Simulation summary

## PtPdNi₂Si₄ (Pm)
PBE results
shortest Pt–X distance (X in the first shell): 2.410 Å
longest Pt–neighbour distance in the first coordination sphere: 2.822 Å

## Pt₃NiGeSi₃ (Pm)
PBEsol results
shortest Pt–X distance (X in the first shell): 2.345 Å
longest Pt–neighbour distance in the first coordination sphere: 2.941 Å

## PtCu3 (C2/m)
PBEsol results
shortest Pt–X distance (X in the first shell): 2.577 Å
longest Pt–neighbour distance in the first coordination sphere: 2.719 Å

## Ta₂Pt₂SSe₇ (Pm)
PBE+D3(BJ) results
shortest Pt–X distance (X in the first shell): 2.395 Å
longest Pt–neighbour distance in the first coordination sphere: 3.025 Å

## Fe3Co2Pt (P2/m)
PBE results
shortest Pt–X distance (X in the first shell): 2.589 Å
longest Pt–neighbour distance in the first coordination sphere: 2.689 Å

## PtNi₃Ge₂Si₂ (Pm)
PBE results
shortest Pt–X distance (X in the first shell): 2.373 Å
longest Pt–neighbour distance in the first coordination sphere: 2.898 Å